DFT results

Within transition-state theory on rev-vdW-DF2//r2SCAN+rVV10, the etch step *RhCl2 + *Cl → RhCl3(g) (the Rh is an adatom, and takes Cl from the terrace) on Rh(111) with 4.0 Cl per nm² on its terrace (0.99 nm² cell) (remark: not checked against measurements; a higher saddle may lie on the way; its electronic state is in doubt; r2SCAN+rVV10's magnetism here may be an artefact; the products lie above the transition state) is found to have a log10 of the rate constant of crossing the barrier in s⁻¹ (25 °C) of 8.4, a log10 of the rate constant of crossing the barrier in s⁻¹ (250 °C) of 10.2 and a log10 of the rate constant of crossing the barrier in s⁻¹ (600 °C) of 11.2.
Within RPBE-D3//r2SCAN+rVV10, benzene adsorbed on Si(100)-(2×1), with one OH and one H on each dimer, and every OH on the same side of the row (coverage 0.85 per nm², intact) (remark: not checked against measurements) is found to have an adsorption energy (negative if bound) of -0.40 eV.
The reaction O-H* + SiMe3Cl → O-SiMe3* + HCl (first ligand exchange) on hydroxylated monoclinic HfO2(-111), with 2.3 terminal OH and 2.3 bridging OH per nm² (1.31 nm² cell) was studied in rev-vdW-DF2//r2SCAN+rVV10 (remark: not checked against measurements), where its adsorption energy before reaction (negative if bound) equals -0.68 eV, its reaction energy (from the separated reactants to the separated products) equals -0.26 eV, its reaction energy (from the separated reactants to the adsorbed products, before desorption) equals -0.77 eV and its desorption energy of the gaseous product equals 0.51 eV.
Co(CO)$_3$(NO) on the Co-precovered (20.5 atoms nm⁻²), Co/Si-terminated CoSi(100) surface (1.17 nm² cell) was studied in rev-vdW-DF2 (remark: an adsorbed state may be short-lived; it may split as it lands), where its Co-N bond length within the adsorbate equals 1.82 Å and its N-O bond length within the adsorbate equals 1.37 Å.
Within r2SCAN+rVV10, P42/nmc-phase Hf$_{0.5}$Zr$_{0.5}$O$_2$ whose cation sites are 3.12% Ba and whose O sites are 1.56% vacant, the vacancies compensating the dopant (clamped to the polar phase's (001) plane at -3% biaxial strain, in its own lowest orientation, one quasi-random Zr16Hf15BaO63 cell) (remark: the tetragonal cell is distorted, and is tetragonal only on average) is found to have a mean Bader charge of Ba of 1.53 e, a mean Bader charge of Hf of 2.72 e, a mean Bader charge of Zr of 2.69 e and a mean Bader charge of O of -1.35 e.
Within HSE06 (partly with r2SCAN force constants) + T-matrix and Boltzmann transport, Ir on Ga's site in wurtzite GaN (space group P63mc) (charge +2, no free-carrier scattering, 1e20 defects/cm³, averaged over directions) (remark: the same calculation in r2SCAN missed its lab check on dopants that give free carriers; the defect's scattering is probably a little low; from a small supercell, whose images affect the defect strongly) is found to have a lattice thermal conductivity at 200 K of 122 W/(m K), a lattice thermal conductivity at 400 K of 70.3 W/(m K) and a lattice thermal conductivity at 600 K of 52.2 W/(m K).
H interstitial in amorphous Ga-Zn-O (Ga:Zn = 1:1) (mean over sites, Fermi level at the conduction band minimum, against ½H2) was studied in HSE06 (relaxed in HSE06) (remark: a learned potential made the glass; not checked against measurements), where its formation energy (charge +1) equals -0.07 eV and its formation energy (charge -1, counting only the hydride at -1) equals 0.56 eV.
niobium-doped 2H-MoSe$_2$ (P63/mmc) at a doping level of 6.7×10²⁰ atoms/cm³ (4.17% Mo-site substitution) (bulk layered crystal, periodic array of neutral dopants, at the undoped r2SCAN+rVV10 lattice) was studied in r2SCAN+rVV10 (remark: not checked against measurements; rough, as the carriers share unlike valleys), where its mean linear lattice strain if the cell were freed equals -0.024 %, its lattice strain along c if the cell were freed equals -0.731 %, its lattice strain perpendicular to c if the cell were freed equals 0.330 %, its linear lattice strain per dopant density equals -0.36 Å³ and its theoretical change in the band gap from the dopants' lattice strain alone equals -0.042 eV.
One Ne atom in amorphous phase of HfSiO$_4$ was studied in r2SCAN+rVV10 (remark: not checked against measurements; a learned potential made the glass; in some cells the top is approximate, as no saddle converged), where its barrier to permeation (highest point of the easiest path through the glass, relative to the free gas, median over 5 cells) equals 0.75 eV, its barrier to permeation with zero-point energy (highest point of the easiest path through the glass, relative to the free gas, median over 5 cells) equals 0.78 eV, its barrier to diffusion (highest point of the easiest path through the glass, relative to the lowest site, median over 5 cells) equals 0.90 eV and its barrier to diffusion with zero-point energy (highest point of the easiest path through the glass, relative to the lowest site, median over 5 cells) equals 0.91 eV.
Within one-shot HSE06 on r2SCAN+rVV10 orbitals and geometries, an unsupported (100) nanosheet comprising 6 cationic layers of m-ZrO$_2$ (P21/c) (with 2 HF taken up on each face per 28 Å² cell) (remark: not checked against measurements; sensitive to the arrangement of H; the k-mesh can miss a band edge) is found to have an ionisation energy (mean of both faces) of 8.67 eV, an electron affinity (mean of both faces) of 3.18 eV and a theoretical band gap (counting any surface states) of 5.49 eV.
MoOF4 adsorbed on a full inhibitor layer of acetylacetone (enol) (bound by Hacac → C5H7O2* + ½ H2; 2.7 per nm²) on clean tungsten (110) surface (1.48 nm² cell) was studied in transition-state theory on r2SCAN+rVV10 (remark: not checked against measurements; the adsorbed precursor is ionized, so this holds only at about one per cell; with estimated vibrations), where its Arrhenius activation energy of molecular desorption (400 °C) equals 1.00 eV, its log10 of the prefactor of molecular desorption in s⁻¹ (400 °C) equals 15.9, its log10 of the rate constant of molecular desorption in s⁻¹ (250 °C) equals 6.2, its log10 of the rate constant of molecular desorption in s⁻¹ (400 °C) equals 8.4 and its log10 of the rate constant of molecular desorption in s⁻¹ (550 °C) equals 9.8.
Within LAK on r2SCAN geometries, an In atom (bonded to 5 O; 3.43 Å from the defect) at interstitial H (charge -1; as H on metal; nearest metals Zn at 1.7 Å, Ga at 1.7 Å, Ga at 3.1 Å, In at 3.4 Å and In at 3.4 Å) in InGaZnO$_4$ (amorphous) (remark: such values missed their lab check, which had only other elements; a learned potential made the glass; usually not the lowest form at this charge; includes a lasting rearrangement of the glass) is found to have a quadrupole coupling C_Q of ¹¹⁵In of 248 MHz.
the abstraction ReCl$_5$(g) + H(g) → ReCl$_4$(g) + HCl(g) was studied in transition-state theory with Eckart tunneling on PW6B95-D3(BJ)//ωB97X-D3(BJ) (remark: not checked against measurements; strong spin-orbit coupling is left out), where its log10 of the rate constant in cm³ molecule⁻¹ s⁻¹ (100 °C, high-pressure limit) equals -11.4, its log10 of the rate constant in cm³ molecule⁻¹ s⁻¹ (200 °C, high-pressure limit) equals -11.3, its log10 of the rate constant in cm³ molecule⁻¹ s⁻¹ (300 °C, high-pressure limit) equals -11.1 and its log10 of the rate constant in cm³ molecule⁻¹ s⁻¹ (400 °C, high-pressure limit) equals -11.0.
Within transition-state theory on r2SCAN+rVV10, (benzene)(1,3-cyclohexadiene)ruthenium adsorbed on amorphous TiO2 with 4.1 OH per nm² (1.46 nm² cell) (remark: not checked against measurements; one patch of a glass that a learned potential made) is found to have a Arrhenius activation energy of molecular desorption (250 °C) of 0.99 eV, a log10 of the prefactor of molecular desorption in s⁻¹ (250 °C) of 17.8, a log10 of the rate constant of molecular desorption in s⁻¹ (150 °C) of 6.0, a log10 of the rate constant of molecular desorption in s⁻¹ (250 °C) of 8.3, a log10 of the rate constant of molecular desorption in s⁻¹ (350 °C) of 9.8 and a log10 of the rate constant of molecular desorption in s⁻¹ (450 °C) of 10.9.
Within rev-vdW-DF2, an adlayer of MoCp on Si-terminated hexagonal MoSi2(10-11) (1.07 nm² cell) (remark: the surface itself rearranges) is found to have a work function (4.7 per nm²) of 3.97 eV and a mean Bader charge per adsorbate (4.7 per nm²) of 0.15 e.
the gas-phase reaction MoOF$_4$ + SiH$_3$N(CH$_3$)$_2$ → MoO(N(CH$_3$)$_2$)F$_3$ + SiH$_3$F was studied in r2SCAN-D4//ωB97X-D3(BJ) (remark: not checked against measurements), where its reaction enthalpy at 298 K equals -70.5 kJ/mol.